Simulation summary

Formula & Space group & System & Theory & ΔHf [eV per atom] & lab value \\
\hline
Lu2Fe4GeSiC2 & #38 & - & r2SCAN & -0.4 & - \\
Sr2RuIO6 & #148 & - & r2SCAN & -1.8 & - \\
Li4ZrO3(O2) & C2/m & - & r²SCAN+rVV10 & -2.4 & - \\
Rb3SbTe4 & #36 & - & r²SCAN+rVV10 & -0.8 & - \\
Co2GeS4 & #62 & - & r2SCAN & -0.4 & - \\
InAlO & P21/c & - & r2SCAN & -1.8 & - \\
ZrAs2O5 & #60 & - & r²SCAN+rVV10 & -2.2 & - \\
Ti2WO7 & #1 & - & r²SCAN+rVV10 & -2.9 & - \\
Sn3Si & P-1 & no spin & r2SCAN & 0.1 & - \\
HfMo2Mn & P1 & - & r2SCAN & -0.1 & - \\
Cs2Au3 & Immm & - & r2SCAN & -0.3 & - \\
AlZr2Se6 & #156 & - & r²SCAN+rVV10 & -1.3 & - \\
Mg2AlCr3O6(CO3)2 & #146 & - & r2SCAN & -2.3 & - \\
Ni2GeTe5 & #166 & - & r²SCAN+rVV10 & -0.2 & - \\
Ge3S5 & #63 & - & r²SCAN+rVV10 & -0.3 & - \\
Ru2O5 & #12 & - & r²SCAN+rVV10 & -1.0 & - \\
ScSiBi4 & #12 & - & r²SCAN+rVV10 & -0.2 & - \\
ZnWO3 & C2/m & - & r²SCAN+U & -1.8 & - \\
La2GeTe4 & #11 & - & r²SCAN+rVV10 & -1.3 & - \\
Si8C3F22 & #5 & - & rev-vdW-DF2 & -2.6 & - \\
GeSbSe & #164 & - & r²SCAN+rVV10 & -0.1 & - \\
CoAlB & Cmcm & - & r2SCAN & -0.2 & - \\
AcPtPO & I4/mmm & no spin & r²SCAN+rVV10 & -2.1 & - \\
SnSi2O5 & #33 & - & r²SCAN+rVV10 & -2.6 & - \\
Al3WO6 & R32 & - & r2SCAN & -2.7 & - \\
Nb2Mn4Ga3C3 & #63 & - & r2SCAN & -0.3 & - \\
Sb14B19N19Te14S7 & P3 & - & r²SCAN+rVV10 & -0.8 & - \\
MnAs & P213 & no spin & r2SCAN & 0.2 & MnAs (P63/mmc): formation enthalpy = -59 kJ/mol (single crystal, 298.15 K) \\
La2NiAl7 & #109 & - & r2SCAN & -0.5 & - \\
Fe2BP & #4 & no spin & r2SCAN & 0.0 & - \\
V4Zn2N & #227 & - & r2SCAN & -0.4 & - \\
CoPd5Si3 & Amm2 & - & r2SCAN & -0.5 & - \\